Computed values

RPBE ΔSCF on r2SCAN+rVV10 geometries run on (110) surface of molybdenum with a 2×1 superstructure of oxygen in threefold hollows at half-monolayer coverage, Cl atom (bonded to W, and to 2 Mo of the surface) of intact adsorbed WCl5, coverage 0.89 per nm² (remark: its lab check passed, but had no case like this; partly dissociated, with a bond stretched by over 18%; at best metastable, as a reacted form is lower) finished: Cl 2p3/2 core-level binding energy (CLBE, Fermi-level reference, aligned to one measured peak) = 198.74 eV